Calculated properties

Task: estimate the r²SCAN result for an additional cobalt atom in the amorphous TiO2 matrix (Fermi level at mid-gap) (remark: not checked against measurements; a learned potential made the glass).
Answer: charge state with the lowest formation energy 2 e

Task: estimate the HSE06 result for a Re_{Ga} center in GaInO4Zn (R3m, no. 160).
Answer: PL FWHM (300 K, electron capture, initial charge +3) 0.69 eV

Q: What does LDA give for wurtzite AlN with Mg on 25% of the cation sites and Hf on 25% of the cation sites (stress-free, one quasi-random Al24Mg12Hf12N48 cell, single domain) (remark: not checked against measurements)?
A: The piezoelectric tensor element e33 is 3.73 C m⁻², the piezoelectric tensor element e31 is -0.81 C m⁻², the piezoelectric tensor element e15 is -0.25 C m⁻² and the e31,f is -4.47 C m⁻².

Task: estimate the PBE0-D3(BJ)/SMD//B3LYP-D4 result for the cleavage of the Si–O bond by aqueous HF2⁻ in the SiF3-OSi(OSiH3)3 cluster model of SiO2 (3 further explicit waters, etchant at 1 mol/L, associative path) (remark: this method missed its lab check; rough, as its top isn't a saddle).
Answer: Gibbs free energy barrier at 25 °C (largest rise from the reactants or any preceding minimum) 33.0 kJ/mol and log10 of the Eyring rate constant per bond (s⁻¹) at 25 °C and 1 M etchant 7.0

Q: What does HSE06 give for Al on Ga's site in wurtzite GaN (P63mc) (in its lowest form at each charge) (remark: not checked against measurements)?
A: The lowest eigenvalue of the elastic dipole tensor in charge state 0 (positive for lattice expansion) is -2.8 eV, the median of the three elastic dipole tensor eigenvalues for the defect with charge 0 (positive when the crystal tends to expand) is -2.4 eV and the largest eigenvalue of the defect force-dipole tensor at charge 0 (positive when the defect expands the lattice) is -2.4 eV.

Q: What does r²SCAN give for Sc5Si3 (P6_3/mcm, no. 193) (r2SCAN structure)?
A: The Sharvin conductance per unit area through the (0001) plane is 0.240 ×10¹⁵ S/m², the Sharvin conductance per unit area through the (10-10) plane is 0.228 ×10¹⁵ S/m², the Sharvin conductance per unit area through the (11-20) plane is 0.225 ×10¹⁵ S/m² and the Sharvin conductance per unit area through the (10-11) plane is 0.244 ×10¹⁵ S/m².

Q: What does HSE06 give for near-interfacial V_O defect with one N atom added, a-HfO2 on a-InGaZn4O7 (6.7 Å into the amorphous InGaZn4O7 from interface 1) (remark: one site in one model; this method missed its lab check)?
A: The a_iso (14N, atom with the most spin, q = +3) is 16.9 MHz.

Task: estimate the rev-vdW-DF2 result for MoO2(NH)Br bound to the (001) face of β-Mo2N terminated by both molybdenum and nitrogen (remark: the program warned about an electronic state).
Answer: N-H bond length of the adsorbed species 1.02 angstrom and longest molybdenum-oxygen bond length in the adsorbate 1.94 angstrom

Q: What does scalar-relativistic r2SCAN give for an isolated pair of neutral Na and Sn atoms (lowest electronic state found) (remark: the basis may hold a barely bound electron too tightly)?
A: The highest occupied molecular orbital (HOMO) energy at r = 0.2 Å is -0.91 eV.

Q: What does r²SCAN give for C on S's site in 2H-WS2 (P63/mmc) (2H polytype, at the measured lattice, charge 0, C3v symmetry, local vibrational mode: the 2nd highest of 2)?
A: The harmonic isotopic shift Δν relative to ¹²C on ¹³C labeling of the defect's C atom is -23.5 1/cm.

Q: What does RPBE-D3//r2SCAN+rVV10 give for atomic O adsorbed on bare α-Al2O3(0001) (coverage 0.73 per nm²) (remark: not checked against measurements)?
A: The adsorption energy, defined as E(adsorbate/surface) − E(surface) − E(free adsorbate) is -2.05 eV and the adsorption energy E_ads, with ½ E(O2) as the adsorbate reference is 0.85 eV.

Task: estimate the r2SCAN with semicore states result for an O atom (bonded to 1 In, 1 Ga and 1 Zn at 1.87 to 2.12 Å) in In-Ga-Zn oxide (amorphous, 4:1:1 metal atomic ratio) (defect-free, quenched sample 1) (remark: such values missed their lab check; a learned potential made the glass).
Answer: nuclear quadrupole coupling constant C_Q of ¹⁷O 4.02 MHz

Q: What does PBE0-D3(BJ)/SMD//B3LYP-D4 give for Si-Si bond cleavage in Si(SiH3)F2-SiH3 (a cluster model of silicon) by HF in aqueous solution (no further explicit waters, etchant at 1 mol/L, direct path with no adduct) (remark: this method missed its lab check; the change with temperature is unreliable)?
A: The log10 of the Eyring rate constant per bond (s⁻¹) at 80 °C and 1 M etchant is -12.0.

Task: estimate the rev-vdW-DF2 result for the reaction CH3I* → CH3* + I* on Al/Ir-terminated IrAl(110) (remark: this method missed its lab check).
Answer: Ea from the adsorbed reactant 0.84 eV and transition-state level on the energy profile, with the gas-phase reactant as zero -0.08 eV

Task: estimate the PBEsol + defect scattering theory result for a Mo_{Al} center in AlNi (Pm-3m, no. 221) (remark: not checked against measurements).
Answer: Δρ0/c in the dilute limit 17.7 μΩ cm per at.%

Task: estimate the r2SCAN ΔSCF result for a Sn_{Hf}-F_{O} pair in monoclinic HfO2 (P2_1/c, no. 14) (charge +1, on the O site with 3 Hf at 2.04 to 2.14 Å, atom: Hf with 6 O at 2.03 to 2.23 Å and 1 F at 2.16 Å, 2.2 Å from the defect) (remark: such values missed their lab check, which had only other elements; the frozen core may make Hf's shifts 10 to 20% too large).
Answer: Hf 4f core-level shift relative to the perfect crystal 0.52 eV, Hf 4f BE shift due to initial-state effects, relative to the perfect lattice 0.49 eV and ΔEB(Hf 4f) due to final-state effects (vs. the pristine host) 0.03 eV

Task: estimate the DD-PBE0 on r2SCAN geometries result for an extra K atom in amorphous SrTiO3 (Fermi level at mid-gap) (remark: not checked against measurements; a learned potential made the glass).
Answer: charge state with the lowest formation energy 1 e

Task: estimate the PBEsol result for TiO2 with a rutile-type crystal structure ((001) film strained 50% of the way to the lattice of RuO2, space group P42/mnm) (remark: not checked against measurements).
Answer: lowest Γ-point optical phonon frequency (24-atom cell, no LO-TO splitting) 40 1/cm and highest Γ-point optical phonon frequency (24-atom cell, without LO-TO splitting) 819 1/cm

Q: What does r2SCAN+rVV10 give for acetone adsorbed on bare cubic TaN(100), distorted (coverage 0.65 per nm², intact) (remark: the thin slab distorts; the surface is metastable, as it has a lower form)?
A: The net Bader charge of the adsorbate is -1.05 e and the adsorbate-induced work function change is 0.20 eV.

Q: What does LAK on r2SCAN geometries give for a Zn atom (neighbours O at 1.92, 1.94 and 2.04 Å; nearest metal Ga at 2.62 Å; 4.61 Å from the defect) at an O vacancy holding one H (charge 0; as H on metal; the missing O was bonded to 3 In and 1 Ga; nearest metals In at 1.8 Å, In at 2.4 Å, Ga at 2.5 Å, In at 3.5 Å and In at 3.6 Å) in amorphous In-Ga-Zn oxide (In:Ga:Zn = 2:1:1) (remark: a learned potential made the glass; this form is never the stable one in HSE06)?
A: The integrated s spin density within the atom's PAW sphere is 0.062 electrons, the p spin population ρp inside the atom's PAW sphere is 0.072 electrons and the d component of the site-projected spin magnetisation (PAW sphere) is 0.008 electrons.

Q: What does B2GP-PLYP-D3(BJ)//ωB97X-D3(BJ) give for the SbH + H channel of gas-phase SbH2 dissociation (remark: not checked against measurements)?
A: The bond strength (BDE, 0 K) is 2.53 eV.

Task: estimate the RPBE//rev-vdW-DF2 result for the reaction Si(CH3)3(N(CH3)2)* → Si(CH3)2(N(CH3)2)* + CH3* on Mo(110).
Answer: transition-state level on the energy profile, with the gas-phase reactant as zero 1.30 eV

Task: estimate the HISS result for a Mg_{i} center in diamond cubic Si (net spin 0 μB at charge +2 and 1 μB at charge +1) (remark: depends on the cell's size).
Answer: mass-weighted atomic displacement between the relaxed +2 and +1 charge states 0.21 amu^½ Å and largest single-atom relaxation between charge states +2 and +1 0.01 angstrom

Q: What does r2SCAN+rVV10 give for polar Pca2₁ HfO2 containing Pb on 9.38% of cation sites together with compensating O-site vacancies on 4.69% of O sites (stress-free, one quasi-random Hf29Pb3O61 cell, uniform polarization reversal with oxygen crossing the cation planes, through Pbcm)?
A: The transition-state cell volume normalised by the number of cation sites is 33.05 Å3 and the computed energy band gap (at the transition state) is 3.28 eV.